BaGa<sub>4</sub>Se<sub>7</sub> in #7 by PBEsol -> E<sub>form</sub> -0.9 eV atom⁻¹